Computed values

According to r²SCAN, Ca$_2$O$_6$RhSn (space group P2$_1$/c) (at 300 kelvin) has a lattice thermal conductivity along the a axis within a single 100 nm grain of 4.9 W/(m·K), a b-axis κ$_{ph}$ within one 100 nm crystallite of 5.1 W/(m·K) and a c-axis lattice thermal conductivity of a single 100 nm grain of 4.7 W/(m·K).
At the r2SCAN and HSE06 level, SrMn2P2 (space group I4/mmm) shows a maximum polar-mode LO frequency ω$_{LO}$ of 337 cm⁻¹.